Within hybrid DFT (HSE06), Pt3Ir2Al [Cmmm] is found to have an electronic density of states near the Fermi level (within about 0.4 eV) of 0.727 states/eV per atom. WAlS4 [Pmmm] was studied in hybrid DFT (HSE06), where its electronic density of states near the Fermi level (within about 0.4 eV) equals 0.258 states/eV per atom. Within DFT (LDA), NiAgSn6 [P-3] is found to have an electronic density of states near the Fermi level (within about 0.4 eV) of 0.456 states/eV per atom. Ba3PtPd8 [R-3m] was studied in DFT (r2SCAN), where its electronic density of states near the Fermi level (within about 0.4 eV) equals 0.611 states/eV per atom, its Voigt–Reuss–Hill shear modulus equals 29.99 GPa, its Young's modulus E in the Hill approximation equals 81.68 GPa, its elastic stiffness c11 equals 133.8 GPa, its elastic stiffness c12 equals 84.14 GPa and its elastic stiffness c13 equals 74.50 GPa. ReWSe4 [P-3m1] was studied in rev-vdW-DF2, where its electronic density of states near the Fermi level (within about 0.4 eV) equals 0.543 states/eV per atom. Within DFT-PBEsol, HfMoSn2S8 [C2/m] is found to have an electronic density of states near the Fermi level (within about 0.4 eV) of 0.455 states/eV per atom. Within WC, Nb2CN [P-3m1] is found to have an electronic density of states near the Fermi level (within about 0.4 eV) of 0.404 states/eV per atom. Within DFT (r2SCAN), Mn2Li5Ga [Pbam] (using the Mn2Ag5Ga cell parameters) is found to have an electronic density of states near the Fermi level (within about 0.4 eV) of 0.428 states/eV per atom and a largest local magnetic moment (spin contribution) of 4.268 Bohr magnetons.